Q: What does HSE06 (relaxed in HSE06) give for interstitial oxygen in amorphous indium zinc oxide (In:Zn = 5:1) (site where the defect resides as a peroxide in charge state 0, first O coordinated by In (2.19, 2.20, 2.64 Å), second O by In (2.13, 2.29 Å), Fermi level at the conduction band minimum, relative to ½O$_2$) (remark: a learned potential made the glass; not checked against measurements, and a related check on crystals missed; one site in one model)?
A: The formation energy in charge state -2 is -0.43 eV.

Q: What does ωB97M-V//r2SCAN+rVV10 give for a neutral Bi atom on Sb's site in InSb(110) clean surface (1.80 nm² surface cell) (remark: r2SCAN+rVV10 missed its lab check)?
A: The segregation energy from the 6th layer to the outermost layer, negative when segregation is favoured is -0.30 eV, the segregation energy from the sixth atomic layer to the second atomic layer, negative if favourable is -0.01 eV, the ΔE$_{seg}$(L6→L3), negative for favourable segregation is -0.03 eV and the energy of the atom in the fourth layer relative to the sixth layer is 0.00 eV.

Task: estimate the rev-vdW-DF2 result for the band of the rock of CH3 bonded to Ru (the higher in wavenumber of 2 such; one mode per cell) at the reacting site after the step InMe3 → InMe2* + Me* on Ru(0001), with a quarter layer of O in hcp hollows (2×2) (cell area 1.0 nm²) (remark: such values missed their lab check in r2SCAN+rVV10; the product may have lower forms).
Answer: harmonic frequency ω 666 cm^-1

Q: What does DD-r2SCAN give for a gallium antisite on the arsenic site complexed with carbon on the arsenic site (Ga$_\text{As}$–C$_\text{As}$) in zinc-blende GaAs (energetically preferred configuration in each charge state) (remark: the spin is unsure)?
A: The (-/0) acceptor level above the valence band is 0.34 eV, the pressure coefficient of the energy separation from the VBM up to the (0/-1) level is -8 meV/GPa and the pressure dependence of the (0/-1) level depth below E$_C$, d(E$_C$ − E$_T$)/dP is 122 meV/GPa.